First-principles data

AlN, Y(Al)-Vac(Al) associate, charge -1, spin 1, about Cs symmetry, nucleus: N with 2 Al at 1.78 to 1.79 Å and 1 Y at 2.10 Å, 3.16 Å from the atom with the most spin
functional: DD-PBE0 on HSE06 geometries
remark: the sign means little, as η is near 1
quadrupole coupling eQVzz/h of ¹⁴N: 2.41 MHz

InAlP2 (space group P-4m2), Cr on Al's site
functional: hybrid DFT (HSE06)
distance from the Cr atom to its nearest neighbour, P (charge +1): 2.34 Å
displacement of the Cr atom from the lattice site (charge +1): 0.01 Å
distance from the Cr atom to its nearest neighbour, P (charge 0): 2.39 Å
displacement of the Cr atom from the lattice site (charge 0): 0.13 Å
distance from the Cr atom to its nearest neighbour, P (charge -1): 2.44 Å
displacement of the Cr atom from the lattice site (charge -1): 0.01 Å